We ran GGA-PBEsol on the Σ27 (115)[1-10] symmetric tilt grain boundary in rock-salt TiC (remark: not checked against measurements) and found that its work of separation, W_sep is 3.32 J/m^2.

We ran rev-vdW-DF2 on the reaction CHCHC* → C2H2* + C* on Ni/Si-terminated NiSi(010) (axes b < a < c) (remark: not checked against measurements) and found that its ΔEr (each adsorbed species calculated separately) is 0.48 eV.

When the aqueous-phase hydrolysis of the In-P linkage by water in the In(OH)2(H2O)-PH2 cluster representing InP (hydrolysis in pure H₂O, 3 explicit waters in addition to the reactants) is calculated with r²SCAN-D4/SMD//B3LYP-D4 (remark: this method missed its lab check; rough, as its top isn't a saddle; the metal has fewer neighbors than in many solids, so may react far more easily than its film; the metal may hold too few waters; ωB97M-V's barriers on metals are below measured ones), the Gibbs free energy of activation ΔG‡ at 25 °C for the greatest climb from the reactants or any previously reached minimum is 109.7 kJ mol⁻¹ and the log10 of the pseudo-first-order Eyring rate constant per bond in s⁻¹ at 25 °C in pure water is -6.4.

We ran r²SCAN+rVV10 on polar orthorhombic Hf0.75Zr0.25O2 (space group 29) with cation-site Sc at 6.25% and compensating O vacancies on 1.56% of the O sublattice (zero pressure, one Hf23Zr7Sc2O63 SQS) (remark: not checked against measurements) and found that its direction-averaged optical permittivity is 4.77.